DFT results

Calculations on a surface Si atom (bonded to 4 N; 0.7 Å below the surface's top heavy atom; one of 12 alike) of clean β-Si₃N₄(101̄0) slab with r2SCAN on r2SCAN+rVV10 geometries yield a ground-state QTAIM charge of Si of 3.07 e, an atoms-in-molecules (AIM) charge on Si with the core vacancy present and its charge counted of 3.04 e and a highest minus lowest initial-state Si 2p3/2 core-level shift (CLS) among like atoms of 0.24 eV. Calculations on an Al substitutional on Si in alpha-quartz SiO₂ (P3₂21) (charge -1, atom: Si with 4 O at 1.58 to 1.64 Å, 3.1 Å from the defect) with DFT (r2SCAN) yield a Si Bader charge q (ground state) of 3.22 e and a change in Si Bader charge relative to the perfect crystal of -0.01 e. Calculations on a surface Si atom (bonded to 5 Ni; level with the surface's top heavy atom; one of 4 alike) of bare NiSi(010), in the setting Pnma, whose b is the shortest axis with r2SCAN on r2SCAN+rVV10 geometries (remark: the thin slab distorts; the surface is metastable, as it has a lower form) yield a ground-state QTAIM charge of Si of 0.32 e and an atoms-in-molecules (AIM) charge on Si with the core vacancy present and its charge counted of -0.37 e. With r2SCAN on r2SCAN+rVV10 geometries, we obtain for a surface Si atom (bonded to 3 Co and 3 Si, and to O of the adsorbate; 0.1 Å below the adsorbate-free surface's top heavy atom) beside intact adsorbed EtCOOH on (111)-oriented CoSi₂ with a bare surface ending in the atomic planes Si, Co, Si (adsorbed at an areal density of 0.91/nm²) (remark: at best metastable, as a reacted form is lower) a ground-state QTAIM charge of Si of 0.95 e and an atoms-in-molecules (AIM) charge on Si with the core vacancy present and its charge counted of 0.13 e. With r2SCAN on r2SCAN+rVV10 geometries, we obtain for a surface Si atom (bonded to H and 3 Si; 0.3 Å below the adsorbate-free surface's top heavy atom) beside reacted H2Se (split into HSe (on Si) and H (on Si)) on bare Si(100), with buckled dimers (p(2×2)) (coverage 0.85 per nm²) (remark: other products may be lower) a ground-state QTAIM charge of Si of 0.73 e and an atoms-in-molecules (AIM) charge on Si with the core vacancy present and its charge counted of -0.71 e.